Computed values

rev-vdW-DF2 gives CdSn₂O₃ (space group P4mm, tetragonal) (remark: doubtful: the gap is so narrow that the bands may be inverted) an effective mass of electrons of 0.69 m_0.

DFT (r2SCAN) predicts that Cu₄In₂SnSb (space group Pm, monoclinic) has a density of states within about 0.2 eV of the Fermi energy of 0.319 states/eV per atom.